Q: What does r2SCAN on HSE06 geometries give for the B(Si)–P(Si) complex in beta-trisilicon tetranitride (charge +1, spin 1/2, about C1 symmetry, nucleus: Si with 4 N at 1.72 to 1.82 Å, 1.82 Å from the atom with the most spin) (remark: the isotropic part lacks core polarization)?
A: The ²⁹Si a_iso is 25.3 MHz and the anisotropic HF interaction constant b for ²⁹Si (defined by A∥ = a + 2b) is 0.33 MHz.